DFT results

formula & symmetry & system & functional & result \\
\hline
Sn₂S₂SeTe & P3m1 & - & PBE+D3(BJ) & density of states within about 0.2 eV of the Fermi energy 0.238 states/eV per atom; Hill shear modulus 16.03 GPa; E_Hill 41.65 GPa; c11 82.87 GPa; c12 42.53 GPa; c13 19.24 GPa \\
MoSeTe & Pm & - & DFT-PBEsol & mh* (harmonic average over directions) 1.744 m₀ \\
As₃In₂GaSe₆Te₃ & - & two-dimensional structure, lattice parameters set to Sb₃In₂GaSe₆Te₃ values & DFT-HSE06 & calculated lowest direct bandgap 1.320 eV \\
Tl3AsSe2S & Cm & at 2 GPa & DFT-PBEsol & maximum distance from Se to its first-shell neighbors 2.420 angstrom; volume change -6.408 % \\
NaGdO2 & I41/amd & +2% biaxial strain in the (001) plane & PET-OMat-S (machine-learned potential) & lowest optical phonon frequency at Γ (imaginary shown as negative) 94.13 1/cm \\
HfSnS₄ & Imma & biaxially strained by -0.75% in the (010) plane & DFT-PBE & calculated lowest direct bandgap 0.247 eV \\
NbP & I41md & +1% biaxial strain in the (001) plane, other dimensions held & MACE-MPA-0 (machine-learned potential) & lowest optical phonon frequency at Γ (imaginary shown as negative) 131.2 1/cm \\
Ga₅AlP₆ & Pm & biaxially strained by +1.5% in the (001) plane & DFT (LDA) & calculated lowest direct bandgap 1.383 eV \\